C<sub>10</sub>H<sub>8</sub>N<sub>4</sub>O<sub>2</sub> [P2<sub>1</sub>/c, no. 14] | r²SCAN+rVV10 | conduction-band effective mass: 36.00 m_e
C<sub>34</sub>H<sub>30</sub>N<sub>4</sub>O<sub>12</sub> [P-1, no. 2] | r²SCAN+rVV10 | conduction-band effective mass: 8.60 m_e
C<sub>12</sub>H<sub>12</sub>O<sub>3</sub>SeW [P-1, no. 2] | r²SCAN+rVV10 | conduction-band effective mass: 10.00 m_e
ordered Ba<sub>0.25</sub>Sr<sub>0.75</sub>S [P4/mmm, no. 123] | r²SCAN+rVV10 | conduction-band effective mass: 0.45 m_e
C<sub>14</sub>H<sub>17</sub>N<sub>3</sub>O<sub>5</sub> [P-1, no. 2] | r²SCAN+rVV10 | conduction-band effective mass: 19.00 m_e
CuMg2InSe4 [Cm] | r²SCAN+rVV10 | conduction-band effective mass: 0.12 m_e
GaO<sub>4</sub>V [Cmcm, no. 63] | r²SCAN | conduction-band effective mass: 4.80 m_e
O<sub>8</sub>P<sub>2</sub>SrTh [C2, no. 5] | r²SCAN | conduction-band effective mass: 17.00 m_e
Cs2Y2UTe6 [C2/m] | r²SCAN+rVV10 | conduction-band effective mass: 5.20 m_e
BiCr<sub>2</sub>CuO<sub>8</sub> [I-4m2, no. 119] | r²SCAN+U | conduction-band effective mass: 1.60 m_e
B1 PbS | r²SCAN+rVV10 | conduction-band effective mass: 0.19 m_e; vs expt.: electron mass = 0.16 m_e (halite, density-of-states)
BiAsTe3 [P21/m] | HSE06+SOC | conduction-band effective mass: 0.43 m_e
S<sub>5</sub>Sr<sub>2</sub>ZnZr [Cmc2<sub>1</sub>, no. 36] | r²SCAN | conduction-band effective mass: 0.63 m_e
Sr3LaMn2Ti2O12 [R-3m] | r²SCAN+U | conduction-band effective mass: 2.00 m_e
Ag<sub>2</sub>F<sub>6</sub>Hf [P4<sub>2</sub>/mnm, no. 136] | r²SCAN | conduction-band effective mass: 0.60 m_e
AsCaMgPSr [Cmc2<sub>1</sub>, no. 36] | r²SCAN+rVV10 | conduction-band effective mass: 0.37 m_e
N<sub>4</sub>Sm<sub>2</sub>TbY [P2/m, no. 10] | r²SCAN | conduction-band effective mass: 0.17 m_e
BrCl<sub>2</sub>Ir [Cm, no. 8] | r²SCAN+rVV10 | conduction-band effective mass: 1.80 m_e
Na2CoSi4O10 [P-1, no. 2] | r²SCAN+U | conduction-band effective mass: 2.20 m_e
IrO<sub>6</sub>PtRb [P312, no. 149] | r²SCAN | conduction-band effective mass: 1.30 m_e
C14H13BrF4N2O [P-1] | r²SCAN+rVV10 | conduction-band effective mass: 8.40 m_e
ordered Rb<sub>0.375</sub>K<sub>0.625</sub>Cl [R-3m, no. 166] | r²SCAN+rVV10 | conduction-band effective mass: 0.45 m_e
BrCeGa [P-3m1, no. 164] | r²SCAN+rVV10 | conduction-band effective mass: 0.72 m_e
Ba<sub>2</sub>Cu<sub>2</sub>O<sub>10</sub>PtSrY<sub>2</sub> [C2/m, no. 12] | r²SCAN | conduction-band effective mass: 18.00 m_e